r2SCAN+D3(BJ) gives SnSi2GeO8 [P1, triclinic] (remark: doubtful: it includes the strain energy of another functional's geometry) a mixing energy relative to SnSi3O8 and SnGe3O8 in the C2 structure of 1.929 meV per atom.